Simulation summary

1. Be32Se31I in P-43m, (110) surface: DFT-r2SCAN specific surface energy 0.50 J/m2
2. anti-ThCr2Si2-type Ce2BiO2 in I4/mmm, (103) facet: r2SCAN+rVV10 work function 3.60 eV
3. Y5Zr3N8 in R-3m, neutral N monovacancy, N-rich: DFT-r2SCAN ΔEf 4.22 eV
4. Nd2CuSnO6 in P21/m, neutral O monovacancy, O-rich: DFT-r2SCAN ΔEf 3.48 eV
5. TaMn2B4 in Immm: DFT-r2SCAN formation energy -0.60 eV atom⁻¹
6. Lu2In in P63/mmc: r2SCAN+rVV10 (remark: the magnetic order is undecided) largest atomic magnetic moment 0.14 Bohr magnetons, μ0M 0.06 T, unsigned degree of spin polarisation at EF 37 %, E(lowest non-FM order) − E(FM) 1 meV per magnetic atom
7. Pb3Bi2Se6 in R-3m: vdW-DF-cx V/N 28.5 Å^3/atom
8. HfSe2 in Fd-3m, (100) facet: PET-MAD adsorption energy of intact H2 from a machine-learned potential, with geometries optimized by the same potential -0.17 eV
9. CaZnO2 in Pnma: DFT-r2SCAN net magnetization 0.00 μB per atom
10. Tb4Mg2Pd4H in Amm2, no spin: DFT-r2SCAN V/N 20.5 Å^3/atom
11. YCuTe2 in P3m1: the study of doping limits (r2SCAN+rVV10, against HSE06's band edges) p-type pinning level E_pin − E_VBM -0.19 eV, n-type Fermi-level limit below EC 0.933 eV
12. GaAl2P3 in Cc, (010) facet: DFT-r2SCAN ionization potential 5.86 eV
13. In8BiAs7 in F-43m: DFT-PBEsol formation energy -0.14 eV atom⁻¹
14. Ca8ZrTi7Te8O48 in P312: r2SCANh theoretical bandgap energy 4.05 eV
15. LuZrCo4B4 in P4/mmm: DFT-r2SCAN elongation of the equilibrium crystal shape 1, flatness of the crystal's equilibrium form 1.31, fractional area of the dominant set of symmetry-equivalent faces on the Wulff polyhedron 31 %, mean specific surface energy of the Wulff polyhedron 2.64 J/m2, formation energy of a 5 nm nanoparticle -0.346 eV atom⁻¹, sphericity Ψ of the equilibrium particle shape 0.95
16. VAu7 in Fm-3m: r2SCAN+rVV10 crystal density 17.39 g/cc, E_compound − E_competing phases 86 meV/atom, cohesive energy 3.93 eV atom⁻¹, DOS at the Fermi level 0.43 per eV per atom
17. Ba2AlGe2 in Ibam, (120) facet: DFT-r2SCAN specific surface energy 0.48 J/m2
18. orthorhombic ZnSiN2: DFT-HSE06 theoretical bandgap energy 4.91 eV
19. WIr2Zn in P4/mmm: DFT-r2SCAN theoretical bandgap energy 0.00 eV
20. FeV15Si8O56 in R3: DFT-HSE06 theoretical bandgap energy 2.13 eV
21. HfCu2P2 in P-3m1, (10-12) facet: DFT-r2SCAN work function 4.37 eV
22. Ca3Ga11 in Immm: DFT-r2SCAN rigidity modulus 16 GPa, elastic modulus (E) 44 GPa
23. Mg2TeSe in R3m: r2SCAN+rVV10 (remark: no self-trapped carrier was found) EST(h⁺) 0.00 eV
24. Ti3GaC2 MAX phase, interstitial F: DFT-r2SCAN E_bind (single F interstitial) 2.76 eV, volume change on inserting one F atom 5.4 Å^3, change in total cell magnetisation on addition of one fluorine atom 0.00 Bohr magnetons